According to r2SCAN+rVV10//rev-vdW-DF2, H–Si bond scission in adsorbed SiH to give adatoms on oxygen-precovered Mo(110) (10.7 O atoms/nm²) (1.12 nm² cell) (remark: the same calculation in rev-vdW-DF2 missed its lab check on clean surfaces' barriers; the layer rearranges into a lower form than its reference; the layer has a lower arrangement that the search missed; the barrier may be far too high, as the path may not begin at the reactant's lowest pose; the layer rearranges into a higher form than its reference, and a lower one may exist; the saddle is mainly another motion than the bond's breaking) has a reverse activation barrier from the separately adsorbed products of 0.48 eV.